In2MgSr (Cmcm, #63) was studied in r2SCAN meta-GGA, where its unscreened plasma energy of free electrons equals 3.95 eV, its least unscreened plasma energy over polarisations equals 3.57 eV, its lowest plasmon equals 10.78 eV, its plasmonic quality −ε1/ε2 at 633 nm equals 0.20, its sunlight absorbed by an opaque piece equals 38 % and its daylight through a 10 nm film equals 21 %.
Pt2MgCa8 (C2/m, #12) was studied in r2SCAN meta-GGA, where its reflectance (450 nm) equals 54 %, its reflectance (550 nm) equals 66 %, its reflectance (633 nm) equals 67 % and its reflectance (650 nm) equals 68 %.
Ba3Rh2In (P21/c) was studied in r2SCAN meta-GGA, where its resistivity times mean free path along worst axis equals 89.7 ×10⁻¹⁶ Ω m².
β-Cu2P2O7 was studied in r2SCAN meta-GGA, where its distance to the next valence band of its spin equals 0.16 eV.